According to the study of adsorption in HSE06 (starting from r2SCAN's structures), the HfNiSi(101) surface [No. 62] has an E_ad of H using HSE06 of -1.05 eV, an E_ad of S using HSE06 of -3.25 eV and a difference in adsorption energies (H minus S) at the HSE06 level of 2.20 eV. At the the study of adsorption in HSE06 (starting from r2SCAN's structures) level, the BaTb₂NiO₅(010) surface [No. 71] shows an E_ad of H using HSE06 of -0.47 eV. According to the study of adsorption in HSE06 (starting from r2SCAN's structures), the ZrPtSi(210) surface [No. 62] has an E_ad of H using HSE06 of -0.504 eV. At the the study of adsorption in HSE06 (starting from r2SCAN's structures) level, the Heusler Ni₂ZrIn(110) surface [No. 225] shows an E_ad of H using HSE06 of -1.006 eV, a CO adsorption energy (HSE06) of -2.27 eV and an atomic hydrogen adsorption energy minus CO adsorption energy with the HSE06 hybrid functional of 1.27 eV. According to the study of adsorption in HSE06 (starting from r2SCAN's structures), the chalcopyrite LiGaTe₂(110) surface has an E_ad of H using HSE06 of 0.86 eV. According to the study of adsorption in HSE06 (starting from r2SCAN's structures), the Ba₄Pd₃(001) surface [No. 12] has an E_ad of H using HSE06 of -0.70 eV. At the the study of adsorption in HSE06 (starting from r2SCAN's structures) level, the Zr₂Ti₂C₃(001) surface [No. 12] shows an E_ad of H using HSE06 of -1.50 eV, an E_ad of N using HSE06 of -2.53 eV and a difference in adsorption energies (H minus N) at the HSE06 level of 1.03 eV. At the the study of adsorption in HSE06 (starting from r2SCAN's structures) level, the Cu₅Au(131) surface [No. 65] shows an E_ad of H using HSE06 of -0.29 eV, an E_ad of S using HSE06 of -1.02 eV and a difference in adsorption energies (H minus S) at the HSE06 level of 0.73 eV. At the the study of adsorption in HSE06 (starting from r2SCAN's structures) level, the TaMoB₃(131) surface [No. 63] shows an E_ad of H using HSE06 of -0.36 eV, an E_ad of S using HSE06 of -1.98 eV and a difference in adsorption energies (H minus S) at the HSE06 level of 1.62 eV. At the the study of adsorption in HSE06 (starting from r2SCAN's structures) level, the TiNb₃C₃(100) surface [No. 221] shows an E_ad of H using HSE06 of -1.304 eV. At the the study of adsorption in HSE06 (starting from r2SCAN's structures) level, the (121) surface of Cu3Au2 [P4/m] shows an E_ad of H using HSE06 of -0.19 eV, an E_ad of S using HSE06 of -0.90 eV and a difference in adsorption energies (H minus S) at the HSE06 level of 0.71 eV. At the the study of adsorption in HSE06 (starting from r2SCAN's structures) level, the LaPd₂Si₂(103) surface [No. 139] shows an E_ad of H using HSE06 of -0.572 eV, a CO adsorption energy (HSE06) of -1.16 eV and an atomic hydrogen adsorption energy minus CO adsorption energy with the HSE06 hybrid functional of 0.58 eV.